Calculated properties

Calculations on Nb in solid solution in hexagonal hafnium metal (P6₃/mmc) with RPBE on r2SCAN geometries (remark: the same calculation in r2SCAN missed its lab check on differences between solutes) yield an equilibrium activation energy of diffusion by vacancies, from its most stable site of 2.91 eV.